First-principles data

[HSE06 on r2SCAN+rVV10 geometries] tellurium-doped Hf0.5Zr0.5O2 in the polar Pca2_1 phase, Te on 12.5% of cation sites, stress-free, one Hf14Zr14Te4O64 SQS, homogeneous ferroelectric reversal, oxygen shifting across the cation planes via the Pbcm phase (remark: not checked against measurements): polarization switching barrier = 185.2 meV per formula unit